Computed values

zinc-blende GaAs [F-43m], Ga on As's site next to O on As's site, charge 0, spin 1/2, about C1 symmetry; r²SCAN on HSE06 geometries; net spin on all the As atoms 0.39 electrons; net spin on all the Ga atoms 0.61 electrons; net spin on all the O atoms 0.00 electrons